formula; symmetry; case; functional; remark; result
Ti2CrMoC4; P-1; -; r²SCAN+rVV10; -; "density of states within about 0.4 eV of the Fermi level 0.281 states/eV per atom; largest spin moment on one atom 1.944 μB"
CoPt3; I4/mmm; -; MACE-MPA-0 (machine-learned potential); -; "elastic constant C44 113.2 GPa; Poisson's ratio (Hill average) 0.340; longitudinal speed of sound in a polycrystal 4.528 km/s; transverse speed of sound in a polycrystal 2.227 km/s; elastic Debye temperature 303.9 K"
Rh4Co(110) slab; I4/m; 8.3-Å-thick slab; HSE06 hybrid DFT; -; "density of states within about 0.2 eV of the Fermi level 0.453 states/eV per atom; spin polarisation near the Fermi level -66.17 %; largest spin moment on one atom 2.460 μB"
Y5SiSe4; I4/m; (100) surface, 9.0 Å film; MS1; doubtful: it includes the strain energy of another functional's geometry; surface energy 0.9 J/m²